HSE06 run on ordered W0.25Mo0.75Te2 (space group Imm2), +1.5% axial strain in the [001] direction finished: computed band gap = 1.1 eV
AM05 run on alpha-ZnSO4, +1.6% axial strain in the [010] direction finished: computed band gap = 4.2 eV